- RhLiCs2F6 (space group P-3m1), uniaxial [11-20] strain of -2%: r2SCAN volume per atom 16.9 A^3/atom
- AlGaBr6 (space group Fm-3m): r2SCAN volume per atom 32.6 A^3/atom
- SnSr3Te4 (space group Pmm2), uniaxial [001] strain of +1%: r2SCAN volume per atom 37.1 A^3/atom
- Zn2MgBa (space group R3m), uniaxial [0001] strain of -2%: PET-OMat-S (machine-learned potential) volume per atom 27.8 A^3/atom